* adsorbate-free ZnO(10-10) (wurtzite), recoil ejection of O from the surface, T = 0 K, cell area A = 1.34 nm², E_recoil = 8.016 eV, outward and ⊥ surface, O bound to 4 substrate Zn atoms, height −0.99 Å relative to the topmost atom, single trajectory: r2SCAN molecular dynamics kinetic energy of the O along the normal (at 57.2 fs) 0.83 eV, kinetic energy of the O along the normal (at 74.89 fs) 0.53 eV